Calculated properties

crystal	case	theory	remark	ideal coercive field from the steepest point of the switching energy profile, forward [MV/cm]	ideal coercive field from the steepest point of the switching energy profile, backward [MV/cm]
Sc/Nb co-substituted Pca2₁ Hf$_{0.5}$Zr$_{0.5}$O$_{2}$ (Sc on 12.5% of cation sites, Nb on 12.5% of cation sites)	0 GPa, one Hf$_{12}$Zr$_{12}$Sc$_{4}$Nb$_{4}$O$_{64}$ quasirandom supercell, spatially uniform +P to −P switching, tetragonal pathway	r2SCAN+rVV10	this method missed its lab check; real films switch at far lower fields	11.9	12.8
orthorhombic Pca2_1 Hf$_{0.5}$Zr$_{0.5}$O$_{2}$ doped with Sn on 6.25% of the cation sites, with uncompensated vacancies on 1.56% of the O sites	zero stress, single Hf$_{15}$Zr$_{15}$Sn$_{2}$O$_{63}$ SQS cell, homogeneous polarization switching with polar and spacer layers interchanged	r2SCAN+rVV10	this method missed its lab check; another path to the same state is lower; real films switch at far lower fields	14.0	12.3
In-substituted wurtzite AlN (4.17% cation-site substitution)	σ = 0, Al$_{46}$In$_{2}$N$_{48}$ SQS (one configuration), homogeneous P reversal, wurtzite → h-BN-like → inverted wurtzite	r2SCAN+rVV10	this method missed its lab check; real films switch at far lower fields	33.1	33.1
polar Pca2₁ phase of Hf$_{0.5}$Zr$_{0.5}$O$_{2}$ with 6.25 cat.% Mn and compensating vacancies on 3.12% of O sites	zero stress, single Hf$_{15}$Zr$_{15}$Mn$_{2}$O$_{62}$ SQS cell, homogeneous polarization switching with polar and spacer layers interchanged	DFT-LDA	the same calculation in r2SCAN+rVV10 missed its lab check; real films switch at far lower fields	9.2	5.5